Computed values

Ru(0001), with a full layer of H in fcc hollows, recoil ejection of Ru from the surface, kick along the outward normal to Ru, 9 Ru-Ru and 3 Ru-H bonds to the surface, 1.04 Å below the highest atom, 1.01 nm² cell at 0 K, one trajectory at 8.639 eV recoil by r2SCAN molecular dynamics → normal translational energy E<sub>n</sub> of Ru at time 13.99 fs 7.50 eV, normal translational energy E<sub>n</sub> of Ru at time 27.19 fs 6.43 eV, normal translational energy E<sub>n</sub> of Ru at time 42.59 fs 5.21 eV, normal translational energy E<sub>n</sub> of Ru at time 57.99 fs 4.16 eV, normal translational energy E<sub>n</sub> of Ru at time 77.79 fs 2.72 eV, normal translational energy E<sub>n</sub> of Ru at time 104.19 fs 1.46 eV